At the r²SCAN with HSE06 band edges level, the tungsten vacancy in scheelite WSrO4 (I41/a, #88) (at the chemical potential limit most favorable to the defect) shows a formation energy E_f of the defect with charge +2 for a Fermi level at the top of the valence band of 1.00 eV, a formation energy E_f of the defect with charge +1 for a Fermi level at the top of the valence band of 2.51 eV, a formation energy E_f of the defect with charge -1 for a Fermi level at the top of the valence band of 8.56 eV and a formation energy E_f of the defect with charge -2 for a Fermi level at the top of the valence band of 12.34 eV.